First-principles data

Calculations on InScO3 in P63/mmc, no. 194 (+0.5% (0001) biaxial strain) with PBEsol yield an E_strain of 0.643 meV per atom and an average in-plane stress (tensile positive) of 1.792 GPa.

Calculations on ordered Hf0.5Zr0.5O2 in Pmmn, no. 59 (-0.5% [100] uniaxial strain) with SevenNet-0 (machine-learned potential) yield an E_strain of 0.177 meV per atom and an applied uniaxial stress (σ > 0 for tension) of -0.988 GPa.

Calculations on wurtzite AlP in P63mc (+1% uniaxial strain along [1-100]) with PBEsol yield an E_strain of 0.778 meV per atom and an applied uniaxial stress (σ > 0 for tension) of 1.225 GPa.

Calculations on ordered In0.25Ga0.75Te in P3m1, no. 156 (-2% [1-100] uniaxial strain) with PBE+D3(BJ) yield an E_strain of 2.392 meV per atom and an applied uniaxial stress (σ > 0 for tension) of -1.189 GPa.

With CHGNet 0.3.0+D3(BJ) (machine-learned potential), we obtain for ScAl3O6 in Cm, no. 8 ((100) biaxial strain, ε∥ = +1%, ε⊥ = 0) an E_strain of 2.283 meV per atom and an average in-plane stress (tensile positive) of 3.568 GPa.

With PET-OMat-S (machine-learned potential), we obtain for LiMnAs in P4/nmm (-1% uniaxial strain along [110]) an E_strain of 0.692 meV per atom and an applied uniaxial stress (σ > 0 for tension) of -1.531 GPa.

Calculations on SnSi3CGe3 in Cm, no. 8 (ε = +2.4% along [001], all other strain components zero) with GFN1-xTB (tight binding) yield an E_strain of 5.255 meV per atom and an applied uniaxial stress (σ > 0 for tension) of 3.334 GPa.

With SevenNet-l3i5+D3(BJ) (machine-learned potential), we obtain for 2H-SnS2 in P-3m1 (-3% uniaxial strain along [11-20], other dimensions held) an E_strain of 8.111 meV per atom and an applied uniaxial stress (σ > 0 for tension) of -4.016 GPa.